First-principles data

harmonic transition-state theory on RPBE//rev-vdW-DF2 run on the reaction Zr(CH3)2* → Zr(CH3)* + CH3* on Si-terminated ZrSi2(021) (axes c < a < b) (remark: the barrier may be too low, as DFT didn't follow the whole path) finished: log10 of the forward rate constant in s⁻¹ (200 °C) = 10.3, log10 of the forward rate constant in s⁻¹ (300 °C) = 10.7, log10 of the forward rate constant in s⁻¹ (400 °C) = 11.0, log10 of the backward rate constant in s⁻¹ (300 °C, per site at unit coverages) = 4.1
PBEsol ΔSCF on r²SCAN+rVV10 geometries run on (111) surface of TiN with a full oxygen overlayer where the next nitrogen layer would lie and hydrogen on every third oxygen atom, surface O atom (bonded to 3 Ti, and to C of the adsorbate; 0.1 Å above the adsorbate-free surface's top heavy atom) beside reacted CF2 (turned into CHF2 (with H from the slab, on O)), coverage = 1.08/nm2 (remark: its lab check passed, but had no case like this; an idealized termination; other products may be lower) finished: core-level O 1s binding energy (from the Fermi level, calibrated to one measured line) = 533.16 eV